CH3 coadsorbed with acac on Ir(211) (acac preadsorbed at 1.6 nm⁻²), 1.82 nm² cell, acac: acetylacetonate by rev-vdW-DF2 (remark: the layer has a lower arrangement that the search missed; the search may have missed a lower arrangement of the layer) -> smallest bond length between C of the adsorbate and Ir of the surface 2.08 angstrom, adsorbate C–H bond length 1.10 angstrom